Computed values

YMn6AlO9 [Cm] by r2SCAN+U → net magnetization 0.00 μB/atom